Simulation summary

We ran HSE06 on Ga on Al's site next to Hf on Al's site in wurtzite AlN [P63mc] (charge 0, spin 1/2, about C1 symmetry, nucleus: Al with 4 N at 1.90 to 1.92 Å, 2.97 Å from the atom with the most spin) (remark: the isotropic part lacks core polarization) and found that its a_iso(²⁷Al) is 8.90 MHz and its ²⁷Al anisotropic hyperfine constant b (A∥ = a + 2b) is 8.18 MHz.
We ran HSE06 on interstitial Ir in alpha-Al2O3 [R-3c] (charge +2, spin 1/2, about Ci symmetry, nucleus: Al with 6 O at 1.82 to 2.08 Å, 2.87 Å from the atom with the most spin, mean of 2 alike) (remark: the isotropic part lacks core polarization) and found that its a_iso(²⁷Al) is -2.92 MHz and its ²⁷Al anisotropic hyperfine constant b (A∥ = a + 2b) is 0.57 MHz.